Computed values

compound  symmetry  method  density [g/cm³]  mean distance to the nearest neighbour [Å]  lattice constant a [Å]  lattice constant c [Å]  mean distance from Ca to its 4 nearest neighbours [Å]  mean distance from Ba to its 4 nearest neighbours [Å]
Ca3BaF4Cl4  I4mm  DFT-PBE  3.364  2.612  5.753  14.18  2.384  2.657